According to DD-PBE0 on HSE06 geometries, S on Si's site next to interstitial C in diamond cubic Si (Fd-3m) (charge +1, spin 1/2, about Cs symmetry, nucleus: Si with 1 C at 1.89 Å and 3 Si at 2.34 to 2.43 Å, 1.89 Å from the atom with the most spin) has a site spin magnetisation (Voronoi-cell integration) of 0.017 electrons.

According to PBEsol on HSE06 geometries, a Mg$_\text{Sn}$ center in tetragonal rutile tin(IV) oxide (charge 0, spin 1, about C2v symmetry, nucleus: Sn with 6 O at 2.01 to 2.08 Å, 4.68 Å from the atom with the most spin, mean of 2 alike) (remark: not a gapped ground state in this method) has a site spin magnetisation (Voronoi-cell integration) of -0.001 electrons.